DFT results

We ran r2SCAN meta-GGA on a hydrogen interstitial in cubic Y2O3 (total magnetization (μB): 0 for q = +1, 1 for q = 0) (remark: one charge is never the lowest (negative U)) and found that its ΔQ (+1/0) is 2.85 amu^½ Å and its peak atomic displacement for the +1/0 charge-state pair is 0.15 Å.

We ran r2SCAN meta-GGA on carbon impurity at the CSL Σ5 (210)[001] symmetric tilt boundary in fcc silver (best interstitial site found, one segregated atom per 0.75 nm² of boundary plane) (remark: this method missed its lab check) and found that its segregation energy relative to an interstitial site in bulk Ag (negative = favorable segregation) is -0.34 eV.

When mode I cleavage on (211) in SrO in Fm-3m, cubic (interlayer spacing 1.05 Å at the cut, mixed Sr/O termination on both faces) is calculated with r2SCAN+rVV10 on r2SCAN geometries (remark: not checked against measurements), the ideal work of separation W_sep to create two unrelaxed surfaces is 5.33 J m-2 and the peak cohesive stress in unrelaxed cleavage, approximated by the stress at r2SCAN's peak-stress opening is 23.9 GPa.

We ran LAK on r2SCAN geometries on an O atom (bonded to 1 In and 2 Ga; 3.03 Å from the defect) at an O vacancy holding one H (charge -1; as H on metal; the missing O was bonded to 2 In, 1 Ga and 1 Zn; nearest metals Zn at 1.8 Å, Ga at 2.0 Å, In at 2.2 Å, In at 2.6 Å and In at 3.3 Å) in amorphous 3:2:1 indium-gallium-zinc oxide (remark: such values missed their lab check; a learned potential made the glass; it may ionize in a larger cell; metals trap two of the electrons, and in HSE06 such forms are almost never as stable as charge +1; includes a lasting rearrangement of the glass) and found that its ¹⁷O QCC (C_Q) is 5.20 MHz.

When the reaction AlH3(N(CH3)3)* → AlH2(N(CH3)3)* + H* on Al-terminated Al3Ta(110) precovered with 7.2 CH3 per nm² (supercell area of 1.4 nm²) is calculated with optB88-vdW//rev-vdW-DF2 (remark: the same calculation in rev-vdW-DF2 missed its lab check on clean surfaces' barriers; the layer has a lower arrangement that the search missed; any barrier to entering the layer is left out; only an estimate, as no saddle converged), the E_a,app (from the gas-phase reactant) is -1.01 eV.

We ran r2SCAN+rVV10 on rev-vdW-DF2 geometries on an ordered monolayer of the amine C10H6F17N (R-NH2 → RNH2*, R = 1H,1H,2H,2H-perfluorodecyl) on bare Ti(0001) (3.37 molecules per nm², 1 per cell) (remark: this kind of calculation missed its lab check; r2SCAN+rVV10's magnetism here may be an artefact; such changes were mostly too negative; without spin, though the layer may be magnetic) and found that its work function difference (coated minus uncoated) is -1.45 eV.

We ran BEEF-vdW on rev-vdW-DF2 geometries on an ordered monolayer of the phosphonic acid C6H7O3P (R-PO(OH)2 → RPO3* + H2, R = phenyl) on clean Ta(110) (areal density 4.35 nm⁻², 2-molecule supercell) (remark: this kind of calculation missed its lab check; such changes were mostly too negative) and found that its work function difference (coated minus uncoated) is -2.16 eV.

We ran DD-RSH-CAM on aluminum-site tungsten in MgAl2O4 spinel and found that its maximum stable charge state is 3 e.